Simulation summary

At the LDA level, the (101) Rb2ZrCl4Br2 surface [I4/m] (film 6.0 angstroms in thickness) shows an ionization energy of 6.9 eV.